DFT results

HSE06 hybrid DFT gives a (100)-oriented surface of CaCu₂Zn₂ (I4/mmm, tetragonal) (6.2 Å film) a WF of 3.57 eV.
r2SCAN meta-GGA predicts that the (10-10) surface of WCo4Al (P-3m1) (8.0 Å film) has a WF of 4.48 eV.
HSEsol predicts that the (001) surface of MnFe4 (Fmmm) (9.9 Å film) (remark: doubtful) has a WF of 5.06 eV.
r2SCAN+SOC gives a (101)-oriented surface of Lu₂Cu₂In (P4/mbm, tetragonal) (9.8 Å film) a WF of 3.32 eV.
r2SCAN+rVV10 gives a (010)-oriented surface of W₃Mo₂Ni (Amm2, orthorhombic) (9.7 Å film) a WF of 4.27 eV.
r2SCAN+rVV10 gives a (100)-oriented surface of CaScTaIr₂ (I-4m2, tetragonal) (4.3 Å film) a WF of 3.39 eV.
r2SCAN+rVV10 gives the (100) surface of SrAgVTe3 (P21/m) (7.6 Å film) a WF of 4.76 eV.
DFT (PBEsol) predicts that a (100)-oriented surface of AuAg₄Al (Cmmm, orthorhombic) (7.8 Å film) has a WF of 4.51 eV.
HISS predicts that a (11-20)-oriented surface of Cr₂AlC (R3m, rhombohedral) (7.0 Å film) (remark: doubtful) has a WF of 4.15 eV.
DFT (PBEsol) gives a (100)-oriented surface of Ag₂CuSnSe₄ (I-4, tetragonal) (8.8 Å film) a WF of 5.06 eV.
DFT (PBEsol) gives a film with its surfaces parallel to the (110) planes of ZrTe (about 10 Å thick, with Se for the outermost Te) a WF of 3.72 eV.
Experimentally, As (R-3m) has a work function of 3.75 eV (flagged relatively uncertain, photoemission). HSEsol gives a two-dimensional crystal of gray As (4 layers) (remark: doubtful) a WF of 4.41 eV.
rev-vdW-DF2 gives a (111)-oriented surface of ordered W₀.₅Mo₀.₅ (Fd-3m, cubic) (14.5 Å film) a WF of 4.43 eV.
HSE06 hybrid DFT predicts that a (100)-oriented surface of CaRhSi (P4/nmm, tetragonal) (4.1 Å film) has a WF of 3.28 eV.
r2SCAN+rVV10 predicts that a two-dimensional crystal of Zr₃TaSe₇Te (Cm, monoclinic) (1 layer) has a WF of 5.09 eV.
r2SCAN meta-GGA predicts that a (001)-oriented surface of TaRh₂ (I4₁/amd, tetragonal) (12.0 Å film) has a WF of 4.80 eV.
BLYP predicts that a two-dimensional crystal of WReS₃Se (remark: doubtful) has a WF of 4.27 eV.
r2SCAN meta-GGA predicts that the (010) surface of Sc6Zn5Sn (Cmmm) (21.3 Å film) has a WF of 3.79 eV.
vdW-DF3-opt1 predicts that a (110)-oriented surface of ScHfRuCo (F-43m, cubic) (8.9 Å film) has a WF of 4.36 eV.
N12 gives a (311)-oriented surface of PtIn₂ (Fm-3m, cubic) (9.6 Å film) a WF of 4.03 eV.
DFT (PBEsol) predicts that a (010)-oriented surface of MnCoAlB₂ (Amm2, orthorhombic) (5.8 Å film) has a WF of 4.83 eV.
HSE06 hybrid DFT predicts that a (110)-oriented surface of AgAl₃ (P4/nmm, tetragonal) (6.1 Å film) has a WF of 4.48 eV.
DFT-LDA predicts that a (110)-oriented surface of V₂MoCr (Fm-3m, cubic) (6.3 Å film) has a WF of 4.99 eV.
r2SCAN meta-GGA predicts that a (110)-oriented surface of MgNi₂Al (Fm-3m, cubic) (4.1 Å film) has a WF of 3.92 eV.